Q: What does r2SCAN give for a pair of Ti atoms, each substituting for Cu, in Cu in Fm-3m (periodic simulation cell of 108 sites)?
A: The Ti-Ti distance (in the most stable configuration found) is 4.40 Å.

Q: What does r2SCAN give for the Ti-Ti pair (Ti on Ru's site) in Ru in P63/mmc (96-site supercell)?
A: The Ti-Ti distance (in the most stable configuration found) is 5.06 Å.